First-principles data

WReSe4 (space group Pm) by PBE+D3(BJ) → mean atomic volume 20.2 Å³ per atom